First-principles data

HSE06 predicts that Cs2ZnO2 (space group I4/mmm) has a calculated band gap of 3.45 eV.
r2SCAN gives ZrNb2C2 (space group R-3m) a formation energy per atom of -0.75 eV atom⁻¹.